Calculated properties

Within G₀W₀@r2SCAN, carborundum (SiC) (No. 55) is found to have a computed min. direct gap (G0W0, incl. SOC) of 4.12 eV and a computed E$_g$,dir − E$_g$ (G0W0+SOC) of 0.53 eV.